First-principles data

Task: estimate the DFT-LDA result for iridium tetrafluoride (IrF$_{4}$) [No. 43] (at 5 GPa) (remark: doubtful: the smearing may have much effect on the result).
Answer: net moment 0.21 μB/atom

Q: What does vdW-DF-cx give for Nb$_{5}$Ba$_{2}$O$_{9}$ [No. 123] (+3% biaxial strain in the (001) plane)?
A: The density of states within about 0.4 eV of the Fermi level is 0.225 states/eV per atom.

Q: What does DFT-LDA give for Sc4CoCu3 [P4/mmm]?
A: The elastic constant C33 is 159.2 GPa, the elastic constant C44 is 50.33 GPa, the Poisson's ratio (Hill average) is 0.332, the longitudinal speed of sound in a polycrystal is 5.475 km/s, the transverse speed of sound in a polycrystal is 2.744 km/s and the elastic Debye temperature is 368.4 K.

Task: estimate the DFT (PBEsol) result for SnMnTl$_{4}$F$_{12}$ [No. 166] (+0.5% biaxial strain in the (0001) plane).
Answer: net moment 0.17 μB/atom

Q: What does PBEsol+SOC give for Fe3GaZn2 [P4/mmm] (remark: doubtful)?
A: The density of states within about 0.2 eV of the Fermi level is 0.875 states/eV per atom.

Q: What does TM give for Rh$_{2}$Cr [No. 139]?
A: The volume is 12.9 Å³/atom.

Task: estimate the MS-B86bl result for Al$_{4}$Ni$_{2}$CoTi [No. 123].
Answer: energy of formation -0.51 eV/atom

Task: estimate the HSE06 hybrid DFT result for Zn$_{2}$CuP$_{2}$O$_{8}$ [No. 2] (-2.4% biaxial strain in the (100) plane).
Answer: volume 10.9 Å³/atom